At the r2SCAN+rVV10 level, Bi₁₁Sb (No. 8) shows an electrons per atom (filled shells, Bi 6s) of 1.9, a band centre from the Fermi level (filled shells, Bi 6s) of -10.93 eV, an electrons per atom (filled shells, Bi 6p) of 3.1, a band centre from the Fermi level (filled shells, Bi 6p) of -2.69 eV, an electrons per atom (filled shells, Sb 5s) of 1.8 and a band centre from the Fermi level (filled shells, Sb 5s) of -9.15 eV.
At the r²SCAN level, Rh4CuAl3 (R-3m) shows an electrons per atom (filled shells, Rh 4d) of 8.5, a band centre from the Fermi level (filled shells, Rh 4d) of -2.77 eV, an electrons per atom (filled shells, Cu 3d) of 9.7, a band centre from the Fermi level (filled shells, Cu 3d) of -2.41 eV, an electrons per atom (filled shells, Al 3p) of 2.0 and a band centre from the Fermi level (filled shells, Al 3p) of -4.09 eV.